Simulation summary

monoclinic ZrO2 (P21/c), Ba on Zr's site, net spin 1 μB at charge +1 and 0 μB at charge 0; r2SCAN + one-dimensional multiphonon theory with HSE06 coupling (remark: the same atoms are lower as another defect; the host also self-traps holes; from an extrapolated curve; such values missed their lab check badly, and real capture can be far faster); direct multiphonon hole capture cross-section at room temperature, charge state 0: 4.4e-16 cm²
β-Si3N4, H–O defect pair (H_i–O_N), 3-fold Si-coordinated N site, mean distance 1.73 Å, total magnetic moment 1 μB for q = -1 and 0 μB for q = -2, metastable configuration for q = -2; HSE06 + one-dimensional multiphonon theory (remark: one charge is never the lowest (negative U); the pair isn't bound at some charges; such values missed their lab check badly, and real capture can be far faster); direct multiphonon electron capture cross-section at room temperature, charge state -1: 1.1e-21 cm²; direct multiphonon electron capture cross-section at 150 K, charge state -1: 1.4e-24 cm²; direct multiphonon electron capture cross-section at 450 K, charge state -1: 3.2e-20 cm²; nonradiative electron capture coefficient at room temperature, direct multiphonon emission, for a center initially in charge state -1: 1.5e-14 cm³/s; E_a of the electron capture cross section around 300 K, defect initially in charge state -1: 0.24 eV
monoclinic HfO2 (P2_1/c, #14), oxygen–hafnium divacancy (V_O–V_Hf), 3-fold Hf-coordinated O site, mean distance 2.08 Å, total magnetic moment 0 μB for q = -2 and 1 μB for q = -3, metastable configuration for q = -2; HISS + one-dimensional multiphonon theory with HSE06 coupling (remark: such values missed their lab check badly, and real capture can be far faster); direct multiphonon electron capture cross-section at room temperature, charge state -2: 5.4e-19 cm²
4H-SiC (P63mc), P on C's site next to a vacancy of C, on the hexagonal site of C and the hexagonal site of C, net spin 1 μB at charge 0 and 0 μB at charge -1; DD-r2SCAN + one-dimensional multiphonon theory with HSE06 coupling (remark: one charge is never the lowest (negative U); the carrier changes its orbital on the way; from an extrapolated curve; other routes probably dominate; such values missed their lab check badly, and real capture can be far faster); direct multiphonon hole capture cross-section at room temperature, charge state -1: 6.5e-23 cm²
cubic GaAs, vacancy–C defect pair (V_Ga–C_As), total magnetic moment 0 μB for q = 0 and 1 μB for q = -1, metastable configuration at q = -1; HSE06 + one-dimensional multiphonon theory (remark: the same atoms are lower as another defect; the pair isn't bound at some charges; one vibration describes it poorly; such values missed their lab check badly, and real capture can be far faster); direct multiphonon electron capture cross-section at room temperature, charge state 0: 1.3e-15 cm²; direct multiphonon electron capture cross-section at 150 K, charge state 0: 6e-16 cm²; direct multiphonon electron capture cross-section at 450 K, charge state 0: 1.4e-15 cm²; nonradiative electron capture coefficient at room temperature, direct multiphonon emission, for a center initially in charge state 0: 6e-08 cm³/s; E_a of the electron capture cross section around 300 K, defect initially in charge state 0: 0.01 eV
θ-Al2O3 (C2/m), N on O's site, on the O site with 4 Al neighbours at a mean 1.93 Å, net spin 1 μB at charge 0 and 0 μB at charge -1, in a metastable form at charge 0; DD-r2SCAN + one-dimensional multiphonon theory with HSE06 coupling (remark: from an extrapolated curve; such values missed their lab check badly, and real capture can be far faster); direct multiphonon hole capture cross-section at room temperature, charge state -1: 1.4e-16 cm²
rhombohedral perovskite AlLaO3, N substitutional on O (N_O), total magnetic moment 0 μB for q = +3 and 1 μB for q = +2, metastable configuration at q = +2; HSE06 + one-dimensional multiphonon theory (remark: it has rearranged away from the named sites; one charge is never the lowest (negative U); from an extrapolated curve; near or past the s-wave limit, so it only shows fast capture; such values missed their lab check badly, and real capture can be far faster); direct multiphonon electron capture cross-section at room temperature, charge state +3: 4.3e-13 cm²; direct multiphonon electron capture cross-section at 150 K, charge state +3: 9.8e-13 cm²; direct multiphonon electron capture cross-section at 450 K, charge state +3: 2.6e-13 cm²; nonradiative electron capture coefficient at room temperature, direct multiphonon emission, for a center initially in charge state +3: 6.7e-06 cm³/s; E_a of the electron capture cross section around 300 K, defect initially in charge state +3: -0.03 eV
HfZrO4 (Pc), Al on Zr's site next to interstitial H, net spin 1 μB at charge -1 and 0 μB at charge -2, in a metastable form at charge -1; HISS + one-dimensional multiphonon theory with HSE06 coupling (remark: one charge is never the lowest (negative U); the host also self-traps holes; near or past the s-wave limit, so it only shows fast capture; depends on where the coupling is taken; such values missed their lab check badly, and real capture can be far faster); direct multiphonon hole capture cross-section at room temperature, charge state -2: 6.5e-15 cm²